First-principles data

compound; space group; theory; remark; calculated Eg^dir [eV]
CdV2O4; I41/amd; PBE; -; 0.16
RbAuBr6; F-43m, cubic; HSE06; -; 0.47
Sr3CaB8O16; P1; r2SCAN; -; 6.99
Dy6O8(O2); C2/m, monoclinic; HSE06; 4f levels left out; 5.66
CsBr3; Pnma, orthorhombic; HSE06; -; 3.36
Li3Mn2BeP3; Cm, monoclinic; r2SCAN; -; 1.03
AgS; C2/m, monoclinic; HSE06; -; 1.79
AgHg2Br5; Cm; HSE06; -; 2.36
K2ScInSe4; P2/m, monoclinic; HSE06; -; 1.93
ordered CsIn0.5Ga0.5Te2; I-42m, tetragonal; HSE06; -; 2.30
Cs2TiCl4F2; C2/m, monoclinic; HSE06; -; 3.57
Cs2SnSe3; Cmcm, orthorhombic; HSE06; -; 1.35